First-principles data

We ran LAK on r2SCAN geometries on BAs (F-43m) with a substitutional zinc concentration of 1.1×10²¹ cm⁻³ (3.12% of the boron sublattice) (without spin-orbit coupling, periodic arrangement of neutral dopant atoms, undoped bulk r2SCAN cell dimensions) (remark: not checked against measurements) and found that its Fermi energy below the valence band edge for jellium doping of the pure host to the same hole density is 0.385 eV.
When Na-doped ZnSe (F-43m, 6.9×10²⁰ cm⁻³, 3.12% of Zn sites substituted) (without spin-orbit coupling, periodic arrangement of neutral dopant atoms, undoped bulk r2SCAN cell dimensions) is calculated with r2SCAN (remark: not checked against measurements), the depth of the Fermi level below the VBM is 0.124 eV and the E_CBM − EF is 2.005 eV.
When C-doped AlSb (F-43m, 2.7×10²⁰ cm⁻³, 1.56% of Sb sites substituted) (non-SOC calculation, ordered array of charge-neutral dopants, undoped r2SCAN+rVV10 cell parameters) is calculated with TASK on r2SCAN geometries (remark: not checked against measurements), the E_VBM − EF (pristine host, rigid bands, equal hole concentration) is 0.115 eV and the Fermi-level density of states N(EF) for the same number of holes in rigid host bands is 3.5e+21 per eV per cm³.
When Be-doped Si3Ge (P-4m2, 6.25% of Ge sites substituted, 7.5×10²⁰ cm⁻³) (neutral dopants arranged periodically in an ordered alloy, fixed undoped r2SCAN cell, without spin-orbit interaction) is calculated with r2SCAN (remark: not checked against measurements), the Fermi energy below the valence band edge for jellium doping of the pure host to the same hole density is 0.427 eV.
We ran r2SCAN on Cd-doped GaAlAs2 (P-4m2, 6.25% of Al sites substituted, 6.8×10²⁰ cm⁻³) (neutral dopants arranged periodically in an ordered alloy, fixed undoped r2SCAN cell, without spin-orbit interaction) (remark: not checked against measurements) and found that its E_VBM − EF (pristine host, rigid bands, equal hole concentration) is 0.186 eV and its Fermi-level density of states N(EF) for the same number of holes in rigid host bands is 5.9e+21 per eV per cm³.
When Cd-doped InSb (F-43m, 2.3×10²⁰ cm⁻³, 1.56% of In sites substituted) (non-SOC calculation, ordered array of charge-neutral dopants, undoped r2SCAN+rVV10 cell parameters) is calculated with r2SCAN (remark: not checked against measurements), the Fermi energy below the valence band edge for jellium doping of the pure host to the same hole density is 0.127 eV.
When ZnSe (F-43m) with Na on 1.56% of the Zn sites (3.4×10²⁰ cm⁻³) (periodic array of neutral dopants, at the undoped r2SCAN lattice, no spin-orbit coupling) is calculated with r2SCAN (remark: not checked against measurements), the depth of the Fermi level below the VBM is 0.080 eV and the E_CBM − EF is 1.929 eV.
When GaSb (F-43m) with a substitutional zinc concentration of 1.1×10²¹ cm⁻³ (6.25% of the gallium sublattice) (non-SOC calculation, ordered array of charge-neutral dopants, undoped r2SCAN+rVV10 cell parameters) is calculated with r2SCAN (remark: not checked against measurements), the depth of the Fermi level below the VBM is 0.375 eV and the E_CBM − EF is 0.896 eV.
We ran TASK on r2SCAN geometries on Zn-doped GaAlAs2 (P-4m2, 3.12% of Al sites substituted, 3.4×10²⁰ cm⁻³) (neutral dopants arranged periodically in an ordered alloy, fixed undoped r2SCAN cell, without spin-orbit interaction) (remark: not checked against measurements) and found that its depth of the Fermi level below the VBM is 0.121 eV and its E_CBM − EF is 2.065 eV.